{"formula": "a shorted capacitor of tetragonal (P4mm) PbTiO3 (001) between Pt(001) electrodes", "case": "17 cation planes thick, ending in PbO, fcc Pt strained to fit the film, abrupt single-domain model, with Ba in place of all the outermost cations at its top interface, polarized away from the top interface, planes counted from the interface that the polarization points away from", "xc": "r2SCAN+rVV10", "remark": "not checked against measurements", "layer-resolved out-of-plane cation–anion polar shift (cation layer 7) [angstrom]": 0.42, "layer-resolved out-of-plane cation–anion polar shift (cation layer 8) [angstrom]": 0.31, "layer-resolved out-of-plane cation–anion polar shift (cation layer 9) [angstrom]": 0.42, "layer-resolved out-of-plane cation–anion polar shift (cation layer 10) [angstrom]": 0.32, "layer-resolved out-of-plane cation–anion polar shift (cation layer 11) [angstrom]": 0.42, "layer-resolved out-of-plane cation–anion polar shift (cation layer 12) [angstrom]": 0.31}
{"formula": "short-circuited Ru(0001)/wurtzite Zn₀.₆₇Mg₀.₃₃O(0001)/Ru(0001) capacitor", "case": "8 cation planes thick, ordered alloy with zigzag chains of the rarer cation, hcp Ru strained to fit the film, abrupt single-domain model, planes counted from the interface that the polarization points away from", "xc": "r2SCAN+rVV10", "remark": "not checked against measurements", "layer-resolved out-of-plane cation–anion polar shift (cation layer 7) [angstrom]": 0.63, "layer-resolved out-of-plane cation–anion polar shift (cation layer 8) [angstrom]": 0.69}
{"formula": "wurtzite-phase AlN(0001) film with top and bottom CoAl(110) electrodes shorted together", "case": "8 cation planes thick, CsCl-type CoAl strained to fit the film, abrupt single-domain model, polarized from bottom to top, with one N vacancy in the outermost layer at the top interface, one per 42 Å², neutral cell, planes counted from the interface that the polarization points away from", "xc": "r2SCAN+rVV10", "remark": "not checked against measurements", "layer-resolved out-of-plane cation–anion polar shift (cation layer 7) [angstrom]": 0.60}
{"formula": "wurtzite Ga₀.₆₇Sc₀.₃₃N(0001) thin-film capacitor with its top and bottom Mo(110) electrodes shorted together", "case": "8 cation planes thick, ordered alloy with zigzag chains of the rarer cation, bcc Mo strained to fit the film, single domain, planes counted from the interface that the polarization points away from", "xc": "r2SCAN+rVV10", "remark": "not checked against measurements; the electrode is strained by up to 5.2%; an interface reacted", "layer-resolved out-of-plane cation–anion polar shift (cation layer 7) [angstrom]": 0.58, "layer-resolved out-of-plane cation–anion polar shift (cation layer 8) [angstrom]": 0.12}